According to r²SCAN+rVV10, Ag1 In4 Sb1 Se8 in R3m (at 300 K) has a median free path (heat carriers) of 36 nm, a median speed (heat carriers) of 1.8 km/s and a median lifetime (heat carriers) of 20 ps.
According to HSE06 + spin-orbit coupling, holes in Cs2Pb(NO3)2Cl2 in I41/amd has a Seebeck coefficient at 300 K (doping 1e+18 per cm³) of 464 μV/K, a Seebeck coefficient at 300 K (doping 1e+19 per cm³) of 266 μV/K and a Seebeck coefficient at 300 K (doping 1e+20 per cm³) of 80 μV/K.
At the r2SCAN level, Cu1 P1 Pt1 S2 in Cmc2<sub>1</sub> (at 600 K) shows a frequency below which heat is carried in 100 nm grains (50%) of 70 cm-1 and a frequency below which heat is carried in 100 nm grains (90%) of 137 cm-1.
According to r²SCAN+U and HSE06, Mg1 Mn1 O5 P1 in Cc has a largest shear thickness coupling k2 of 2.6 %, a largest clamped film e31f of 0.75 C/m² and a largest harvesting figure of 5.9 GPa.